Simulation summary

## Sn2OF2 (space group C2/m), (110) surface
the study of adsorption in HSE06 (starting from r2SCAN+rVV10's structures) results
E_ads of CO (HSE06): -0.01 eV

## Ga3Mo6N4 (space group P-6m2), (0001) surface
the study of adsorption in HSE06 (starting from r2SCAN's structures) results
E_ads of CO (HSE06): -0.51 eV

## LT-TiPtGe, (110) facet, slab: large
the study of adsorption in HSE06 (starting from r2SCAN+rVV10's structures) results
remark: at this coverage
E_ads of CO (HSE06): -1.65 eV

## NaCuSe (space group P4/nmm), (001) facet
the study of adsorption in HSE06 (starting from r2SCAN's structures) results
E_ads of CO (HSE06): -0.09 eV

## Na4CuSc2In3ZrS12 (space group P2/m), (001) facet
the study of adsorption in HSE06 (starting from r2SCAN+rVV10's structures) results
E_ads of CO (HSE06): 0.00 eV

## Ba2ZnP2 (space group Ibam), (100) facet
the study of adsorption in HSE06 (starting from r2SCAN's structures) results
E_ads of CO (HSE06): -0.23 eV

## Zn2TeSe (space group R3m), (11-20) surface
the study of adsorption in HSE06 (starting from r2SCAN's structures) results
E_ads of CO (HSE06): -0.20 eV

## BaAgCuSe2 (space group Pnma), (410) facet, slab: large
the study of adsorption in HSE06 (starting from r2SCAN's structures) results
E_ads of CO (HSE06): -0.49 eV

## LiCu3Ti2O6 (space group C2/m), (100) facet, slab: large
the study of adsorption in HSE06 (starting from r2SCAN's structures) results
E_ads of CO (HSE06): -0.25 eV

## Li8Th3ZrTe12 (space group C2), (26-1) facet, slab: large
the study of adsorption in HSE06 (starting from r2SCAN's structures) results
remark: on one of two sides that nearly tie
E_ads of CO (HSE06): -0.71 eV

## AgMgInSe3 (space group Cm), (010) facet
the study of adsorption in HSE06 (starting from r2SCAN+rVV10's structures) results
E_ads of CO (HSE06): -0.38 eV

## Pd2PBr (space group P-4m2), (001) surface, slab: large
the study of adsorption in HSE06 (starting from r2SCAN's structures) results
E_ads of CO (HSE06): -0.73 eV

## LiCuZnSiS4 (space group I-4), (100) facet, slab: large
the study of adsorption in HSE06 (starting from r2SCAN's structures) results
E_ads of CO (HSE06): -0.68 eV

## ZnAlCrS4 (space group Imma), (110) facet, slab: large
the study of adsorption in HSE06 (starting from r2SCAN's structures) results
E_ads of CO (HSE06): -0.67 eV

## ZnBeTe2 (space group Pna21), (010) facet
the study of adsorption in HSE06 (starting from r2SCAN+rVV10's structures) results
E_ads of CO (HSE06): -0.60 eV

## CuGaSiTe2Se2 (space group C2), (001) surface, slab: large
the study of adsorption in HSE06 (starting from r2SCAN+rVV10's structures) results
E_ads of CO (HSE06): -0.61 eV

## fluorite-type MnF2, (111) facet
the study of adsorption in HSE06 (starting from r2SCAN's structures) results
E_ads of CO (HSE06): -0.20 eV

## Cu2BeSiSe2S2 (space group Pc), (010) facet
the study of adsorption in HSE06 (starting from r2SCAN's structures) results
E_ads of CO (HSE06): -0.50 eV

## CsCuHfSe3 (space group Cmcm), (011) surface, slab: large
the study of adsorption in HSE06 (starting from r2SCAN+rVV10's structures) results
E_ads of CO (HSE06): -0.74 eV

## In2GeI8 (space group C2/m), (110) facet
the study of adsorption in HSE06 (starting from r2SCAN+rVV10's structures) results
E_ads of CO (HSE06): -0.01 eV

## NbF4 (space group I4/mmm), (001) facet
the study of adsorption in HSE06 (starting from r2SCAN+rVV10's structures) results
E_ads of CO (HSE06): 0.03 eV

## Sc4GeP2Se (space group P4/mmm), (001) facet
the study of adsorption in HSE06 (starting from r2SCAN's structures) results
remark: on one of two sides that nearly tie
E_ads of CO (HSE06): -0.59 eV
ΔE_ads(H) − ΔE_ads(CO) (HSE06): 0.64 eV

## CuZn2AlS4 (space group I-42m), (102) facet, slab: large
the study of adsorption in HSE06 (starting from r2SCAN's structures) results
E_ads of CO (HSE06): -0.52 eV

## HfTaSnB3 (space group Cmcm), (010) facet
the study of adsorption in HSE06 (starting from r2SCAN's structures) results
E_ads of CO (HSE06): 0.16 eV

## ordered Cd0.125Zn0.875Se (space group F-43m), (110) facet
the study of adsorption in HSE06 (starting from r2SCAN's structures) results
remark: on one of two sides that nearly tie
E_ads of CO (HSE06): -0.21 eV

## Pr2ThS5 (space group Pnma), (001) facet
the study of adsorption in HSE06 (starting from r2SCAN+rVV10's structures) results
E_ads of CO (HSE06): -0.33 eV

## Ac2MgHfTe6 (space group P21/c), (010) facet
the study of adsorption in HSE06 (starting from r2SCAN+rVV10's structures) results
E_ads of CO (HSE06): -0.25 eV

## ilmenite-type NiMnO3, (0001) facet, slab: large
the study of adsorption in HSE06 (starting from r2SCAN's structures) results
E_ads of CO (HSE06): -0.34 eV

## AgBi2TaTe2O10 (space group P-1), (100) facet, slab: large
the study of adsorption in HSE06 (starting from r2SCAN's structures) results
E_ads of CO (HSE06): -0.74 eV

## calcium ferrite-type SrIn2O4, (001) facet
the study of adsorption in HSE06 (starting from r2SCAN's structures) results
E_ads of CO (HSE06): -0.34 eV

## PuCl5 (space group C2/c), (110) facet
the study of adsorption in HSE06 (starting from r2SCAN+rVV10's structures) results
E_ads of CO (HSE06): 0.00 eV

## NiPSe (space group Pbcn), (100) facet, slab: large
the study of adsorption in HSE06 (starting from r2SCAN+rVV10's structures) results
E_ads of CO (HSE06): 0.03 eV